DFT results

| crystal | space group | case | functional | result |
|---|---|---|---|---|
| Sr2ScAg3Sb4 | P-4m2 | - | r2SCAN+rVV10 | volume 27 Å³ per atom |
| Np₃TlCs₄O₁₂ | I4/mmm, #139 | 237Np Mössbauer spectroscopy | r2SCAN | mean isomer shift against NpAl2 -60 mm/s |
| AgPdInO4 | Imma | - | r2SCAN | formation energy -0.9 eV per atom |
| Pd6Au5Ga | Immm | - | r2SCAN | absorption of a small sphere in water (400 to 700 nm) 20 μm²/μm³; absorption of a small sphere in water (700 to 1350 nm) 4.5 μm²/μm³ |
| SnB5O7F3 | Cmc21 | - | r2SCAN | mean Bader charge (Sn) 1.66 e; mean Bader charge (B) 2.45 e; mean Bader charge (O) -1.62 e; mean Bader charge (F) -0.86 e |
| Ir₂TaTiCa | I-4m2, #119 | - | r2SCAN | colour CIELAB (L*) 71; colour CIELAB (a*) 1; colour CIELAB (b*) 0.00; colour CIELAB (C*) 1 |
| KCdFe2Br8 | C2/m | - | r2SCAN+U+rVV10 | field gradient Vzz (K) -1.49 ×10²¹ V/m²; field gradient's asymmetry (K) 0.39; quadrupole coupling size (K) 2.17 MHz; highest NQR line (K) 1.11 MHz; field gradient Vzz (Cd) -1.88 ×10²¹ V/m²; field gradient's asymmetry (Cd) 0.03 |
| Co₂Fe₁₃ | C2/m, #12 | - | r2SCAN | magnetic moment 2.5 μB per atom |
| Mg2RhBi2 | I41/amd | - | r2SCAN+rVV10 | field gradient Vzz (Bi) -23.7 ×10²¹ V/m²; field gradient's asymmetry (Bi) 0.04; quadrupole coupling size (Bi) 242 MHz; highest NQR line (Bi) 40.3 MHz |
| GaCuPtMg₃Y₃ | P-6, #174 | - | r2SCAN | shear modulus 28.2 GPa; Young's modulus 74.5 GPa; Poisson ratio 0.32; density 5.66 g/cm³; hydrostatic bulk modulus 69.4 GPa; universal anisotropy index 1.5 |
| LaCo4Ge2 | P42/mnm | - | r2SCAN | resistivity times mean free path along worst axis 26.3 ×10⁻¹⁶ Ω m²; spin polarisation of current 61 % |
| InAgRbF₆ | C2, #5 | - | HSE06 | theoretical least direct gap 2.91 eV |
| Ru₂LaPN | Cmcm, #63 | - | r2SCAN | reflectance (450 nm) 47 %; reflectance (550 nm) 53 %; reflectance (633 nm) 56 %; reflectance (650 nm) 55 % |
| Ga₃Rh₂Ru | P-3m1, #164 | - | r2SCAN | plasma frequency 4.89 eV; rms Fermi velocity 7.67 ×10⁵ m/s; resistivity times mean free path 17.2 ×10⁻¹⁶ Ω m²; lowest plasma frequency 4.23 eV; highest plasma frequency 5.19 eV; resistivity times mean free path along best axis 15.8 ×10⁻¹⁶ Ω m² |
| NpInRb₂O₆ | Fm-3m, #225 | - | r2SCAN shifted to the HSE06 gap with spin–orbit coupling | refractive index at long wavelengths 2.11; electronic permittivity 4.47; refractive index at 589 nm 2.22; onset of direct absorption at 1 per μm 2.54 eV; theoretical onset above band gap 0.10 eV; onset of direct absorption at 10 per μm 3.80 eV |
| Ga₄Ni₆Y | P-6m2, #187 | - | r2SCAN | shear modulus 46.2 GPa; Young's modulus 126 GPa; Poisson ratio 0.36; density 8.04 g/cm³; hydrostatic bulk modulus 152 GPa; universal anisotropy index 0.27 |